## Ba3SrNb2O9 [P-3m1, No. 164], +2.4% (0001) biaxial strain
M08-SO results
calculated bandgap energy: 7.16 eV

## ordered In0.375Ga0.625Se0.625S0.375 [P3m1, No. 156]
HSE06+D3(BJ) results
remark: without LO-TO splitting
highest-frequency Γ mode without LO–TO splitting: 331 cm-1

## W2GaC [P63/mmc]
MACE-MPA-0 (machine-learned potential) results
cell volume per atom: 13.1 Å³/atom

## pyrite-type GeN2 [Pa-3, No. 205], +0.5% (001) biaxial strain
hybrid DFT (HSE06) results
calculated direct gap Eg,dir: 4.261 eV

## LaIrBiO6 [P312]
DFT (r2SCAN) results
net spin moment: 0.11 Bohr magnetons per atom

## La2AlCd [Cmmm]
DFT (r2SCAN) results
cell volume per atom: 29.0 Å³/atom

## CaF2-type CoSi2, uniaxial [111] strain of -3%
DFT (PBEsol) results
intrinsic resistivity at 300 K: 9.3 uOhm cm
expt.: unstrained CoSi2 (fluorite, Fm-3m): resistivity 15 μΩ cm (298 K, approximate)

## Sr3FeNb2O9 [P-3m1]
DFT (r2SCAN) results
ΔHf: -2.98 eV atom⁻¹

## SrCaPtAu [C2, No. 5]
r²SCAN+D3(BJ) results
cell volume per atom: 25.3 Å³/atom

## Ti4InSiN2 [P-6m2, No. 187]
PET-OMat-S (machine-learned potential) results
G_Hill: 92.03 GPa
VRH Young's modulus: 229.5 GPa
elastic constant C11: 253.3 GPa
elastic constant C12: 86.38 GPa
elastic constant C13: 102.2 GPa
elastic constant C33: 273.4 GPa

## ZrFeIrIn [F-43m, No. 216]
hybrid DFT (HSE06) results
lowest optical phonon frequency at Γ (imaginary shown as negative): 174.1 cm-1

## ordered Hf0.5Ti2.5MoGa2 [C2/m, No. 12]
DFT (r2SCAN) results
density ρ: 7.652 g/cm3
average nearest-neighbor distance ⟨dNN⟩: 2.716 Å
lattice constant a: 8.667 Å
unit-cell parameter b: 6.827 Å
c: 6.866 Å
interaxial angle β in the conventional cell: 108.3 deg